DFT results

α-cristobalite SiO2(101) slab terminated by 4.9 single Si–OH groups per nm² of surface, etch step (*O)2SnF2 + HF(g) + H2O(g) → (*O)SnF3···*OH + H2O(g) (HF adding across the Sn-O back bond, with H2O as the proton's relay; once the site has reacted with 1 HF; Sn in place of the reacting Si atom; the site also has a dative bond to *OH), supercell cross-section 1.63 nm² / HSE06-D3(BJ)//r²SCAN+rVV10 (remark: not checked against measurements) / co-adsorption energy of the two reactant molecules (negative if bound): -1.63 eV